First-principles data

Crystal, Space group, Case, Theory, Remark, Result
saddle point of the gas-phase MoOF4 + C6H5OH → MoO(OC6H5)F3 + HF reaction, -, "singlet path; second reactant: a molecular model of a phenolic hydroxyl; surface modeled: an oxidised carbon mask, or a resist", ωB97X-D3(BJ), -, absolute value of the imaginary frequency 699 cm^-1; Hirshfeld charge of the first reactant fragment -0.08 e
bare Mo(110), -, "surface Mo atom (bonded to H and 10 Mo; level with the adsorbate-free surface's top heavy atom; one of 6 alike) beside reacted PH3 (split into P (on Mo) and 3 × H (on Mo)), coverage 0.89 per nm²", r2SCAN on r2SCAN+rVV10 geometries, other products may be lower, "ground-state q_Bader(Mo) 0.07 e; net Bader charge of the core-ionized molybdenum atom, core-hole charge included -0.36 e; CLS_max − CLS_min for Mo 3d5/2 over like atoms (initial state) 0.09 eV"
wurtzite indium nitride, -, ruthenium interstitial, r2SCAN with HSE06 band edges, an unsure finite-size correction; a lower state may be missing; less sure for a partly filled d or f shell; a charge may not be stable; this method missed its lab check, trap level E_t − E_v (4+/3+) 0.04 eV; trap depth E_c − E_t (4+/3+) 0.64 eV
ferroelectric orthorhombic hafnium oxide, -, arsenic incorporated on the hafnium sublattice, r2SCAN with HSE06 band edges, such peaks were too low in GaN; this method missed its lab check on levels, emission peak energy for radiative electron capture in charge state +1 1.24 eV
RuAl(110) (clean surface), -, "F atom (bonded to Mo) of intact adsorbed MoF6, adsorbate coverage of 1.00 per nm²", PBEsol ΔSCF on r2SCAN+rVV10 geometries, "its lab check passed, but had no case like this; partly dissociated, with a bond stretched by over 18%; at best metastable, as a reacted form is lower", "F 1s binding energy (referenced to the Fermi level, calibrated to one measured line) 683.23 eV"
wurtzite-structure AlN containing 8.33 at.% calcium and 8.33 at.% tin relative to total cations, -, "zero stress, one Al40Ca4Sn4N48 special quasirandom structure (SQS)", r2SCAN+rVV10, -, open-circuit longitudinal sound velocity along the c axis 9.62 km/s
solid Hf(BH4)4, -, "molecular crystal, space group P-43m, 1 formula unit per primitive cell, hypothetical packing copied from the Zr analogue", r2SCAN-D4//rev-vdW-DF2, the same calculation in rev-vdW-DF2 missed its lab check on differences between like compounds; melting and decomposition are ignored; the crystal has an imaginary mode, vapour pressure at -25 °C expressed as log₁₀(p/Pa) 4.4; vapour pressure at 25 °C expressed as log₁₀(p/Pa) 5.9; vapour pressure at 75 °C expressed as log₁₀(p/Pa) 6.9; T_sub at a vapor pressure of 1 Torr 198 K
amorphous Al2O3 surface with an OH density of 7.2 nm⁻², -, "reaction O-H* + MoO2Cl2 → O-MoO2Cl* + HCl at a full inhibitor layer of ethanethiol (bound by EtSH + OH* → C2H5S* + H2O; 4.5 per nm²), supercell area of 1.11 nm²", rev-vdW-DF2//r2SCAN+rVV10, not checked against measurements; an unconfirmed saddle; one patch of a glass that a learned potential made; the slab has a lower form, transition-state energy referenced to the reactants at infinite separation 0.61 eV; activation energy from the adsorbed state 1.44 eV
gas-phase reaction SiHMe3 + HF → SiMe3F + H2, -, -, ωB97M-V//PBE0-D3(BJ), -, reaction enthalpy at 298 K -142.0 kJ/mol; ΔG_rxn at 298 K and 1 bar -135 kJ/mol; ΔG_rxn at 500 K and 1 bar -131 kJ/mol; ΔG_rxn at 700 K and 1 bar -128 kJ/mol
"methylated amorphous SiO2 (a model of SiOCH), with 2.8 Si-CH3 and 1.4 OH per nm²", -, "reaction C-H* + RuO4 → C-(RuO4·H)* at a full inhibitor layer of (dimethylamino)dimethyl(octyl)silane (bound by SiMe2(nOct)(NMe2) + H* → SiC10H23* + C2H7N; 0.7 per nm²), 1.45 nm² cell, gas at 10 Pa", transition-state theory on rev-vdW-DF2//r2SCAN+rVV10, not checked against measurements; an unconfirmed saddle; one patch of a glass that a learned potential made; the slab may have a lower form; with estimated vibrations, "common logarithm of the forward reaction rate coefficient (per second, from the adsorbed state) at 250 °C 1.7"
PH3 adsorbed on the clean Ru(0001) surface, -, "coverage 0.99 per nm², reacted: split into P (on Ru) and 3 × H (on Ru), 3 P-H bonds opened", RPBE, the same calculation in r2SCAN+rVV10 missed its lab check; other products may be lower, E_ads for reactive adsorption from the gas phase (negative if exothermic) -3.17 eV
amorphous indium gallium zinc oxide with an atomic ratio of In:Ga:Zn = 2:1:3, -, "O atom (bonded to 2 In and 2 Zn at 1.94 to 2.28 Å), defect-free, melt-quenched sample 1", DFT-r2SCAN, such values missed their lab check; a learned potential made the glass, ¹⁷O quadrupolar coupling constant C_Q 1.55 MHz; quadrupole asymmetry parameter η 0.81
4H-SiC(0001) slab whose top-layer Si atoms are each capped with a single H, -, "etch step (*C)2SiF2 + HF(g) + H2O(g) → (*C)SiF3 + *CH + H2O(g) (HF breaking the Si-C back bond, with H2O as the proton's relay; once the site has reacted with 1 HF), in-plane cell area of 0.98 nm²", r2SCAN+rVV10, on the hexagonally stacked one of this polytype's two terraces, "ΔE_ZPE, adsorbed reactant to TS -0.06 eV; zero-point energy correction to the TS energy with respect to the isolated reactants 0.09 eV; ZPE correction to the coadsorption energy of both molecules before reaction 0.14 eV"
bare amorphous InGaZnO4 substrate, -, "C atom (bonded to H, N and 2 C; one of 2 alike) of intact adsorbed SiH3(NiPr2), adsorbate coverage of 0.86 per nm²", PBEsol ΔSCF on r2SCAN+rVV10 geometries, "its lab check passed, but had no case like this; one small patch, and a learned potential made the glass; partly dissociated, with a bond stretched by over 18%; at best metastable, as a reacted form is lower; a bond of the surface opens", "E_B(C 1s) (adsorbate-free surface E_vac = 0, calibrated to one experimental line) 292.04 eV"
SiBr* ⟶ Br* + Si* dissociation on the Si-terminated (10-12) facet of TaSi2, -, -, rev-vdW-DF2, the saddle has no imaginary mode on a rigid slab; an earlier saddle may be higher, silicon-bromine distance in the activated complex (bond being broken) 3.04 angstrom; net Bader charge on the adsorbate in the activated complex -0.55 e; ZPVE correction to the forward barrier height -0.02 eV
isolated Ru atom on substrate-free 1H-WS2 single layer with a same-side S vacancy pair on nearest-neighbour sites of the upper face, -, -, r2SCAN+rVV10, this method missed its lab check, "binding energy at the most stable site, relative to the free atom (positive = bound) 5.11 eV; transition-state energy for penetration relative to the free atom -1.47 eV; adsorption energy at the most stable site relative to bulk Ru, negative if more stable than the bulk 1.56 eV; transition-state energy of through-layer migration, bulk ruthenium as reference 5.20 eV; energy change from an adatom on the pristine sheet to the most stable site -2.59 eV; energy relative to an adatom on the pristine sheet at the transition state for passing through 1.06 eV"
clean Si(100)-p(2×2) with buckled dimers, -, "surface Si atom (bonded to 3 Si, and to C of the adsorbate; 0.4 Å below the adsorbate-free surface's top heavy atom; one of 2 alike) beside intact adsorbed C2H2, adsorbate coverage of 0.85 per nm²", r2SCAN on r2SCAN+rVV10 geometries, -, "ground-state q_Bader(Si) 0.67 e; net Bader charge of the core-ionized silicon atom, core-hole charge included -0.69 e; CLS_max − CLS_min for Si 2p3/2 over like atoms (initial state) 0.24 eV"
aqueous cleavage of the Si-Si bond of Si(OSiH3)3-SiH3 (a cluster model of silicon under its native oxide) by HF, -, "3 additional explicit water molecules, 1 M etchant, associative mechanism", ωB97M-V/C-PCM//B3LYP-D4, this method missed its lab check, "ΔG of the reactant complex vs. separated reactants (25 °C) 39.2 kJ/mol; Gibbs free energy of the first transition state (Si-F bond formation and 2 H transfers) relative to the separated reactants at 25 °C 74.9 kJ/mol; Gibbs free energy at 25 °C of adduct intermediate Int1 referenced to the infinitely separated reactants 64.3 kJ/mol; Gibbs free energy ΔG at 25 °C of the second transition state, in which the Si–Si bond breaks, referenced to infinitely separated reactants 116.4 kJ/mol; free energy of intermediate 2, with the bond cleaved and a new group on the centre, relative to the isolated reactants at 25 °C 99.4 kJ/mol; free energy of the third activated complex (H transfer) relative to the sum of the individual reactant free energies at 25 °C 100.0 kJ/mol"
HfF4 surface with (100) orientation, -, "reaction Hf* + 4 F* + 3 SiI4(g) → Hf vacancy + HfFI3(g) + 3 SiFI3(g) at a top Hf atom (originally bonded to 6 F), cell area 1.52 nm²", r2SCAN+rVV10, this method missed its lab check on which materials etch, "overall reaction energy, normalized per atom removed 2.91 eV"
wurtzite-structure AlN with 8.33% of its cation sites occupied by La, -, "(0001) epitaxial film, +2% biaxial strain, alloy modeled by one Al44La4N48 SQS", r2SCAN+rVV10, -, "Q_Bader(Al), mean 2.49 e; Q_Bader(La), mean 1.83 e; Q_Bader(N), mean -2.43 e"
MoO(NH3)Cl4 adsorbed on Mo/N-terminated β-Mo2N(001), -, -, rev-vdW-DF2, this method missed its lab check, "formation energy relative to Mo(s), HCl(g), NH3(g), H2O(g) and H2(g) -6.83 eV"
gas-phase fragmentation of Ni(PH3) into atomic nickel and PH3, -, -, r2SCAN-D4//ωB97X-D3(BJ), not checked against measurements; the double hybrid and the other functionals disagree; an electronic state is unsure, BDE at 0 K 1.19 eV
amorphous In-Ga-Zn oxide (In:Ga:Zn = 2:3:1), -, "Zn atom (bonded to 4 O; 3.22 Å from the defect) at interstitial H (charge -1; as H on metal; nearest metals Zn at 1.6 Å, Ga at 2.6 Å, Ga at 2.7 Å, Ga at 3.1 Å and Ga at 3.1 Å)", DFT-r2SCAN, "not checked against measurements; a learned potential made the glass; usually not the lowest form at this charge; without the cell's charged background, about 0.2 eV higher per unit of positive charge; with the core hole its sign may differ", "ΔE_B(Zn 1s, initial state) with respect to the pristine-film Zn average -0.08 eV; initial-state Zn 1s core-level binding energy shift relative to the same atom in the defect-free structure -0.47 eV"
sinoite (disilicon dinitride oxide), -, "iron incorporated on the silicon sublattice, charge -2, spin 2, about C1 symmetry, nucleus: Si with 1 O at 1.64 Å and 3 N at 1.64 to 1.75 Å, 3.04 Å from the atom with the most spin", DFT-HSE06, -, net spin within the atom's Voronoi cell 0.006 electrons; l = 0 projected spin population in the atom's PAW sphere -0.001 electrons; p-projected spin magnetization within the atom's PAW sphere 0.001 electrons; N_d↑ − N_d↓ in the atom's PAW sphere 0.003 electrons
wurtzite zinc oxide, -, selenium incorporated on the oxygen sublattice, DFT-r2SCAN, this charge state isn't settled, "d_min(Se–Zn), q = +1 2.34 angstrom; off-center displacement of Se (charge state +1) 0.08 angstrom"
CdTe (cadmium telluride), F-43m, "Ag solute atom at an Cd lattice site, coherent TB on (111),, rotational twin, charge state -1", HSE06 on r2SCAN geometries, not checked against measurements, "dopant segregation energy at the site closest to the fault plane, taken from the side of the polar fault with the lower dopant energy, negative values meaning segregation is favored 0.007 eV; dopant segregation energy at the most favorable site near the fault, taken from the side of the polar fault with the lower dopant energy, negative values meaning segregation is favored 0.000 eV"
isolated Na⁰–Mn⁰ atom pair, -, "ΔE = E_pair − ΣE_atom, lowest electronic state identified", scalar-relativistic LDA, not checked against measurements, energy relative to the separated atoms at R = 2.8 Å -0.321 eV
non-crystalline SiCN hydrogenated to 39 at.% H (cell formula Si36N22C28H54), -, "reaction Si-H + H2 → Si-H + H2 of one molecule with one Si-H bond, at one 1.49 Å bond picked for a low transition state, with the attacked Si bonded to 1 H, 2 N and 1 C, and the leaving H to 1 Si, with the molecule beside it, before it reacts", r2SCAN+rVV10, the glass is a bond-switching model, atoms-in-molecules (AIM) charge on the Si undergoing attack 2.89 e; Bader charge of the leaving hydrogen -0.69 e; QTAIM charge of the molecule's attacking H atom -0.01 e; partial charge (Bader) on the transferred H 0.00 e
SiMe3(NHSiMe3) adsorbed on bare Rh(111), -, associative (non-dissociative) adsorption at 1.01 nm⁻², r2SCAN+rVV10, "at best metastable, as a reacted form is lower in r2SCAN+rVV10", shortest H(adsorbate)-Rh(surface) bond length 1.93 angstrom; largest change in carbon-hydrogen bond length on adsorption 0.038 angstrom; largest change in silicon-carbon bond length on adsorption 0.020 angstrom
gas-phase reaction between SiH4 and GeH2 yielding the insertion product GeH3SiH3, -, -, transition-state theory with Eckart tunneling on r2SCAN-D4//ωB97X-D3(BJ), "the same calculation in ωB97M-V missed its lab check on rates; overstated, as the saddle lies below the reactants; may be far slower at low pressure", log10 of the high-pressure-limit rate constant (cm³ molecule⁻¹ s⁻¹) at 100 °C -9.3; log10 of the high-pressure-limit rate constant (cm³ molecule⁻¹ s⁻¹) at 200 °C -9.3; log10 of the high-pressure-limit rate constant (cm³ molecule⁻¹ s⁻¹) at 300 °C -9.3; log10 of the high-pressure-limit rate constant (cm³ molecule⁻¹ s⁻¹) at 400 °C -9.4
amorphous In-Ga-Zn oxide (In:Ga:Zn = 1:3:6), -, "Ga atom (with a share of the trapped electrons; neighbours O at 1.84, 1.93 and 1.95 Å; nearest metal Zn at 2.34 Å; 1.53 Å from the defect) at an O vacancy (charge 0; the missing O was bonded to 1 Ga and 2 Zn; nearest metals Ga at 1.5 Å, Zn at 1.6 Å, Zn at 2.6 Å, Ga at 2.9 Å and Zn at 3.7 Å)", DFT-r2SCAN, not checked against measurements; a learned potential made the glass; includes a lasting rearrangement of the glass; with the core hole its sign may differ, "ΔE_B(Ga 1s, initial state) with respect to the pristine-film Ga average -0.54 eV; initial-state Ga 1s core-level binding energy shift relative to the same atom in the defect-free structure -0.38 eV"
rutile-phase TiO2 containing 1 La in place of Ti and 1 Cl in place of O per 8 formula units, -, "lowest-energy ordering found, stress-free Imm2 structure, ideal rutile setting with a ≤ b, clamped single-domain response at 0 K", r2SCAN+rVV10 with PBEsol's Born charges and ε∞, "this method missed its lab check; the cell is polar, so this may be a frozen ferroelectric's response; undoped rutile TiO2 comes out much too soft", mean static relative permittivity 46.5; ε_a(0) 51.2; b-axis static dielectric constant 51.2; static permittivity parallel to the c axis 37.3